Calculated properties

According to r2SCAN+rVV10, the (0001) surface of Sr2CuO2I in R-3m has an ionization energy of 6.18 eV.
According to r2SCAN+rVV10, a (11$\bar{2}$0)-oriented surface of AlSrSiH in #156 has an ionization energy of 4.15 eV.
According to r2SCAN+rVV10, a (11$\bar{2}$0)-oriented surface of AlBaSiH in #156 has an ionization energy of 3.75 eV.